a single Ru atom adsorbed on the Mo(110) surface at a biaxial tensile strain of 1.5% was studied in r²SCAN+rVV10, where its distance to the nearest Mo atom (at its lowest site) equals 2.37 Å, its height above the clean surface's outermost atom (at its lowest site) equals 1.76 Å, its Bader charge (at its lowest site) equals -0.63 e and its magnitude of its Hirshfeld spin moment (at its lowest site) equals 0.00 μB.